DFT results

formula  space group  system  method  remark  result
TiMoSiC3  P3m1  neutral C-on-Mo antisite (site 1 of 2), 48-atom cell  hybrid DFT (HSE06)  -  electronic density of states near the Fermi level (within about 0.4 eV) 0.140 states/eV per atom
ZrTa5Mo6  C2/m  -  DFT (PBEsol)  doubtful: it relaxed to a cell whose proportions differ from the given one's by over 8%  electronic density of states near the Fermi level (within about 0.4 eV) 0.890 states/eV per atom
Pd3Al  I4/mcm  -  r2SCAN+SOC  -  electronic density of states near the Fermi level (within about 0.4 eV) 0.518 states/eV per atom
Mn3Fe2Si3  P63/mcm  Bi substituting for Si, 16.7% Bi  optB88-vdW  -  electronic density of states near the Fermi level (within about 0.4 eV) 0.809 states/eV per atom; spin polarization around the Fermi energy -35.61 %; cell spin magnetic moment 22.59 μ_B; maximum spin magnetic moment on a single atom 3.198 μ_B
CaBi2RuO6  R3  cadmium on the bismuth site (site 1 of 2), sublattice concentration 1/6  DFT (PBEsol)  -  electronic density of states near the Fermi level (within about 0.4 eV) 0.332 states/eV per atom; spin polarization around the Fermi energy -61.64 %; cell spin magnetic moment 7 μ_B; maximum spin magnetic moment on a single atom 1.370 μ_B
Fe2CoAl4  I4/mmm  neutral iron-site vacancy, periodic cell with 28 atoms  hybrid DFT (HSE06)  doubtful: the average over energy may be far from the value at the Fermi level itself, and can even change the other way  electronic density of states near the Fermi level (within about 0.4 eV) 0.296 states/eV per atom
Y10Ga3As3  P-62m  neutral yttrium-site vacancy (3-fold site), periodic cell with 32 atoms  hybrid DFT (HSE06)  -  electronic density of states near the Fermi level (within about 0.4 eV) 0.507 states/eV per atom
Pd7Te  Fm-3m  -  DFT (PBEsol)  -  electronic density of states near the Fermi level (within about 0.4 eV) 1.206 states/eV per atom
NiAs-type NiTe  -  -  MVS  -  electronic density of states near the Fermi level (within about 0.4 eV) 0.630 states/eV per atom
PtSeTe  P3m1  neutral platinum self-interstitial, periodic cell with 45 atoms  optB88-vdW  -  electronic density of states near the Fermi level (within about 0.4 eV) 0.383 states/eV per atom
TaNbVC2  R3m  Si substituting for C (next to 3 Ta and 3 V), 1 in 14  r2SCAN+SOC  -  electronic density of states near the Fermi level (within about 0.4 eV) 0.408 states/eV per atom
CoAu3Al6  P3m1  neutral Au vacancy (next to 8 Al and 3 Au), 40-atom cell  DFT (r2SCAN)  -  electronic density of states near the Fermi level (within about 0.4 eV) 0.223 states/eV per atom
cubic Laves phase LaAl2  Fd-3m  -  DFT (PBEsol)  -  electronic density of states near the Fermi level (within about 0.4 eV) 0.577 states/eV per atom
Ta3WCr8  P3m1  vanadium on the chromium site (site 2 of 4), sublattice concentration 1/24  r2SCAN+SOC  -  electronic density of states near the Fermi level (within about 0.4 eV) 0.981 states/eV per atom
PdIn2  I4/mcm  -  MS1  -  electronic density of states near the Fermi level (within about 0.4 eV) 0.404 states/eV per atom
LaNiBi  P63/mmc  phosphorus on the bismuth site, sublattice concentration 1/12  HSEsol  -  electronic density of states near the Fermi level (within about 0.4 eV) 0.330 states/eV per atom